Calculated properties

At the PBEsol level, a Ti8Ta6Al(0001) slab (R-3, No. 148) (film thickness 11.2 Å) shows a N(E) within ~0.2 eV of EF of 1.435 states/eV per atom.

At the optPBE-vdW level, neutral Zn on the In site (site 2 of 3) in Ba2Zn3In4Sn (P-4m2, No. 115) (30-atom supercell) shows a N(E) within ~0.4 eV of EF of 0.401 states/eV per atom.

At the HSE12s level, a Pt2PdTe6(10-10) slab (P-31m, No. 162) (film thickness 12.1 Å) shows a calculated E_gap of 0.00 eV.

At the LDA level, an atomically thin sheet of NbMoS3Se (remark: doubtful) shows a WF of 6.05 eV.

According to r2SCAN, an InMnF3(100) slab (C2/m, No. 12) (film thickness 16.2 Å) (remark: not the ground state) has a CBM depth below vacuum of 2.75 eV.

According to PBEsol, In on the Pt site in NbPt2 (Immm, No. 71) (1 in every 18 substituted) has a N(E) within ~0.4 eV of EF of 0.529 states/eV per atom.

According to HSE06, the (001) surface of ScWN3 (P21/m) (7.5 Å film) has a calculated direct band gap of 3.312 eV.

According to vdW-DF-C09, Cu substituting for Ga in zinc-blende GaP (F-43m) (1 in 27) (remark: doubtful: it includes the strain energy of another functional's geometry) has a substitution energy of 1.91 eV.

At the mTASK level, SrMnTeO6 (P312) shows a maximum site-projected spin moment of 3.159 Bohr magnetons.

According to PBEsol+DMFT, Mo on the Ta site (next to 12 Co and 4 Ta) in ordered Ta0.75Nb0.25Co2 (P-4m2, No. 115) (1 in every 6 substituted) has a largest local d moment surviving at long times in the paramagnet of 0.309 Bohr magnetons and a highest instantaneous on-site magnetic moment of the d electrons of 1.804 Bohr magnetons.

According to MACE-MPA-0 (machine-learned potential), V2Co2Zn (P4/mbm) has a Voigt–Reuss–Hill shear modulus of 58.78 GPa, a polycrystalline Young's modulus (Hill) of 157.7 GPa, a C11 of 243.9 GPa, a C12 of 159.3 GPa, a C13 of 115.4 GPa and a C33 of 228.8 GPa.

At the vdW-DF3-opt1 level, neutral In on the Sr site (5-fold site) in Ba2Sr3In5Sn (P-6m2, No. 187) (33-atom cell, μi = μi(pure element)) (remark: doubtful: it includes the strain energy of another functional's geometry) shows a formation energy of 1.34 eV.

According to BEEF-vdW, N substituting for O in Sr2CoO2Br2 (I4/mmm) (1 in 10) has a N(E) within ~0.4 eV of EF of 0.272 states/eV per atom, a near-EF spin polarization of -66.94 %, a total magnetization of the cell of 12.88 Bohr magnetons and a maximum site-projected spin moment of 2.229 Bohr magnetons.

According to LDA, an atomically thin sheet of ordered W0.5Mo0.5S0.5Se1.5 (Pm, No. 6) (2 ML) (remark: doubtful) has an ionization potential of 5.63 eV.

At the PBEsol level, a neutral Te vacancy (next to 2 Cd and 2 Hg) in CdHg4Se3Te2 (Cm) (30-atom cell, from the pure elements) shows a formation energy of 1.60 eV.

At the r2SCAN level, a TaPd(110) slab (P4/mmm, No. 123) (film thickness 3.9 Å) shows a WF of 4.12 eV.

At the HSE06 level, ordered Ca2NBr0.5I0.5 (R-3m, No. 166) shows an electron effective mass m* of 0.54 m0.

According to PBEsol, a (100) film of Ti2PtNi2 (about 10 Å thick (on the ordered crystal's own axes), with Pd for the outermost Ni) has a calculated E_gap of 0.00 eV.

At the r2SCAN level, neutral Sn on the Si site (site 3 of 3) in SnGePbSi5 (Cm, No. 8) (32-atom supercell) shows an average displacement of first-nearest-neighbor atoms away from the defect site of 0.179 angstrom and a displacement d_max of the most displaced host atom of 0.182 angstrom.

According to PBEsol, the neutral Se self-interstitial in Mn4CrSe8 (R-3m, No. 166) (26-atom supercell) has a N(E) within ~0.4 eV of EF of 0.644 states/eV per atom, a near-EF spin polarization of -19.91 %, a total magnetization of the cell of 32.3 Bohr magnetons and a maximum site-projected spin moment of 3.836 Bohr magnetons.

According to HSE06, the (11-20) surface of SnGe4S2Te3 (R3m) (8.1 Å film) (remark: doubtful: it includes the strain energy of another functional's geometry) has a surface energy per unit area of 0.17 J/m^2.

At the r2SCAN level, a neutral Si-site vacancy (site 3 of 7) in GeSi11 (R3, No. 146) (48-atom supercell) shows a calculated gap between the highest occupied and lowest unoccupied levels of 0.000 eV.

According to HSE06, BaMg8Al4 (I4/mmm, No. 139) has a N(E) within ~0.4 eV of EF of 0.329 states/eV per atom.

According to PBEsol, Rb3Lu2ScPo6 (C2/m, No. 12) (remark: doubtful: it relaxed to a cell whose proportions differ from the given one's by over 8%) has an electron effective mass m* of 0.50 m0.

At the r2SCAN level, ordered Sr0.75Ca0.25Se (Pm-3m, No. 221) shows a harmonic average of the effective mass of holes over crystal directions of 0.455 m0, an ω_max(Γ) of the simulation cell of 160.3 1/cm and an excess enthalpy over a mechanical mixture of Fm-3m SrSe and Fm-3m CaSe of 18.62 meV per atom.

According to HISS, Ti6Ru5Ir (Immm, No. 71) has a calculated E_gap of 0.00 eV.

At the HSE06 level, a Zr4PtAg(101) slab (P4/mmm, No. 123) (film thickness 9.5 Å) shows a calculated E_gap of 0.00 eV.

According to r2SCAN, a FrPbBi(100) slab (Imm2, No. 44) (film thickness 10.3 Å) has a CBM depth below vacuum of 2.54 eV.

At the r2SCAN level, a neutral F-site vacancy (site 1 of 3) in Mg2AgF5 (Cmcm, No. 63) (48-atom supercell) shows an average displacement of first-nearest-neighbor atoms away from the defect site of 0.168 angstrom and a displacement d_max of the most displaced host atom of 0.872 angstrom.

According to HSE06, CsLiCdTe2 (I-4m2) has an a-axis lattice constant of 4.667 angstrom, a c of 15.88 angstrom, a calculated density of 4.874 g/cc, a mean nearest-neighbour distance of 3.096 angstrom and a min. internuclear distance of 2.863 angstrom.

At the r2SCAN+D3(BJ)-ATM level, an Au2In(101) slab (I4/mcm, No. 140) (film thickness 11.4 Å) shows a calculated E_gap of 0.00 eV.

At the r2SCAN+D3(BJ) level, Ca2GeP2 (Cmc2_1, No. 36) shows a mean atomic volume of 22.0 Å^3/atom.